CoNiInBi (Pmn21) / DFT-HSE06 / density of electronic states g(E) within roughly 0.4 eV on either side of the Fermi level 0.438 states/eV per atom